{"formula": "4H-SiC", "sg": "P6_3mc, hexagonal", "case": "Ti–Si defect pair (Ti(Si)–Si(C)), 4H polytype, charge +3, spin 1/2, on the quasi-cubic site of C and the quasi-cubic site of Si, about Cs symmetry, nucleus: Si with 4 C at 1.81 to 1.93 Å, 1 Ti at 2.29 Å and 3 Si at 2.41 to 2.45 Å, part of the defect, 2.29 Å from the atom with the most spin", "xc": "HSE06", "remark": "the ground state is unsure; the isotropic part lacks core polarization", "isotropic hyperfine constant a(²⁹Si) [MHz]": 4.45, "²⁹Si anisotropic hyperfine parameter b (with A∥ = a + 2b) [MHz]": -0.79}